Calculated properties

With PBE, we obtain for CdZnS₂ [P4̄m2] (-3% (001) biaxial strain) a lattice parameter along the a axis of 3.880 Å, a lattice parameter c of 5.959 Å, a mass per unit volume of 4.479 g/cm3, a mean nearest-neighbour distance of 2.403 Å, a shortest Cd–neighbor distance in the first coordination shell of 2.539 Å and a longest Cd bond length in the first coordination shell of 2.539 Å.

Calculations on MgZn₄CdO₆ [P3m1] (+0.8% (0001) biaxial strain) with PBE yield a lattice parameter along the a axis of 3.356 Å, a lattice parameter c of 16.12 Å, a mass per unit volume of 5.220 g/cm3, a mean nearest-neighbour distance of 2.012 Å, a shortest Zn–neighbor distance in the first coordination shell of 1.983 Å and a longest Zn bond length in the first coordination shell of 2.032 Å.

Calculations on In2AlNSb2 [P3m1] (at 2 GPa) with PBEsol yield a lattice parameter along the a axis of 4.076 Å, a lattice parameter c of 10.31 Å, a mass per unit volume of 5.753 g/cm3, a mean nearest-neighbour distance of 2.357 Å and a mean distance between the nitrogen site and the 4 closest atoms of 2.261 Å.

With LDA, we obtain for Nb2CN [R-3m] (+3.6% biaxial strain in the (0001) plane) a lattice parameter along the a axis of 3.221 Å, a lattice parameter c of 29.44 Å, a mass per unit volume of 7.978 g/cm3, a mean nearest-neighbour distance of 2.218 Å, a shortest Nb–neighbor distance in the first coordination shell of 2.207 Å and a longest Nb bond length in the first coordination shell of 2.246 Å.

Calculations on NaLaZr₂O₆ [I4̄2m] (+1.5% (001) biaxial strain) with PBE yield a lattice parameter along the a axis of 5.821 Å, a lattice parameter c of 8.316 Å, a mass per unit volume of 5.190 g/cm3, a mean nearest-neighbour distance of 2.200 Å, a shortest Na–neighbor distance in the first coordination shell of 2.699 Å and a longest Na bond length in the first coordination shell of 2.910 Å.

With PBEsol, we obtain for CoAgCu [Imm2] (under 3 GPa pressure) a lattice parameter along the a axis of 2.613 Å, a b of 3.568 Å, a lattice parameter c of 8.160 Å, a mass per unit volume of 10.06 g/cm3, a mean nearest-neighbour distance of 2.546 Å and a shortest Ag–neighbor distance in the first coordination shell of 2.613 Å.

Calculations on ZrHfN2 [Pmmn] (-2.25% uniaxial strain along [010]) with PBE yield a lattice parameter along the a axis of 3.184 Å, a b of 5.345 Å, a lattice parameter c of 5.520 Å, a mass per unit volume of 10.52 g/cm3, a mean nearest-neighbour distance of 2.257 Å and a shortest Zr–neighbor distance in the first coordination shell of 2.292 Å.

Calculations on TiV₃O₈ [Cm] (-2.4% (001) biaxial strain) with r²SCAN yield a lattice parameter along the a axis of 11.74 Å, a b of 3.619 Å, a lattice parameter c of 6.589 Å, a mass per unit volume of 4.062 g/cm3, a mean nearest-neighbour distance of 1.798 Å and a shortest V–neighbor distance in the first coordination shell of 1.663 Å.

Calculations on Au₂AlPbO₄ [P6̄m2] (+3% (0001) biaxial strain) with PBE yield a lattice parameter along the a axis of 3.279 Å, a lattice parameter c of 25.43 Å, a mass per unit volume of 9.705 g/cm3, a mean nearest-neighbour distance of 2.091 Å, a shortest Al–neighbor distance in the first coordination shell of 2.076 Å and a longest Al bond length in the first coordination shell of 2.077 Å.

Calculations on In₃Se₂S [Cm] with PBE+D3(BJ) yield a lattice parameter along the a axis of 20.11 Å, a b of 3.987 Å, a lattice parameter c of 9.420 Å, a mass per unit volume of 5.227 g/cm3, a mean nearest-neighbour distance of 2.599 Å and an angle between the a and c axes of the conventional cell of 115.9 deg.

Calculations on NbTi3Si3Ge [Pm] (+1% uniaxial strain along [100]) with PBEsol yield a lattice parameter along the a axis of 4.451 Å, a b of 3.575 Å, a lattice parameter c of 7.511 Å, a mass per unit volume of 5.468 g/cm3, a mean nearest-neighbour distance of 2.571 Å and a shortest Ti–neighbor distance in the first coordination shell of 2.514 Å.

Calculations on Ge₂SSe [Pmn2₁] (-1% (010) biaxial strain) with rev-vdW-DF2 yield a lattice parameter along the a axis of 3.747 Å, a b of 10.86 Å, a lattice parameter c of 4.311 Å, a mass per unit volume of 4.854 g/cm3, a mean nearest-neighbour distance of 2.510 Å and a shortest S–neighbor distance in the first coordination shell of 2.446 Å.

With PBEsol, we obtain for Rb₃Ca₂Cl₇ [I4/mmm] (+1% (110) biaxial strain) a lattice parameter along the a axis of 5.315 Å, a lattice parameter c of 27.06 Å, a mass per unit volume of 2.542 g/cm3, a mean nearest-neighbour distance of 2.845 Å, a shortest Rb–neighbor distance in the first coordination shell of 3.216 Å and a longest Rb bond length in the first coordination shell of 3.818 Å.

Calculations on NaMo₃Se₃ [P6₃/m] (-1% (112̄0) biaxial strain) with PBE yield a lattice parameter along the a axis of 8.785 Å, a lattice parameter c of 4.465 Å, a mass per unit volume of 6.036 g/cm3, a mean nearest-neighbour distance of 2.726 Å, a shortest Na–neighbor distance in the first coordination shell of 3.251 Å and a longest Na bond length in the first coordination shell of 3.680 Å. In experiments on unstrained NaMo3Se3 (P63/m), a = 8.65 Å.

Calculations on Ga6AlAs6Sb [Cm] (+0.8% biaxial strain in the (001) plane) with PBEsol yield a lattice parameter along the a axis of 13.59 Å, a b of 4.104 Å, a lattice parameter c of 12.12 Å, a mass per unit volume of 5.019 g/cm3, a mean nearest-neighbour distance of 2.479 Å and a shortest Ga–neighbor distance in the first coordination shell of 2.464 Å.

With r²SCAN, we obtain for ZrTaVSi₆ [P2] a lattice parameter along the a axis of 4.750 Å, a b of 6.579 Å, a lattice parameter c of 4.796 Å, a mass per unit volume of 6.247 g/cm3, a mean nearest-neighbour distance of 2.541 Å and an angle between the a and c axes of the conventional cell of 119.3 deg.